DFT results

magnesium cobalt germanide MgCoGe (P4/nmm), (100) slab, film 17.3 angstroms in thickness | PBEsol | surface energy: 1.52 J/m2